Calculated properties

Task: estimate the r2SCAN result for the (101) surface of EuFe2P2 in I4/mmm (3.5 Å film).
Answer: electronic DOS in a window of about ±0.2 eV centered on the Fermi energy 0.744 states/eV per atom, spin polarization near E$_{F}$ 76.35 % and largest local magnetic moment (spin contribution) 6.809 Bohr magnetons

Task: estimate the SG4 result for the (11-20) surface of BaSr2Mg2In2 in R-3m (5.2 Å film).
Answer: electronic DOS in a window of about ±0.2 eV centered on the Fermi energy 0.846 states/eV per atom

Task: estimate the GAM result for the (001) facet of Pt$_{4}$Cu$_{5}$ in I4/mmm (7.6 Å thick film).
Answer: electronic DOS in a window of about ±0.2 eV centered on the Fermi energy 0.843 states/eV per atom

Task: estimate the rev-vdW-DF2 result for the (101) facet of TiNb$_{2}$Ru$_{3}$ in P4/mmm (11.6 Å thick film).
Answer: electronic DOS in a window of about ±0.2 eV centered on the Fermi energy 0.695 states/eV per atom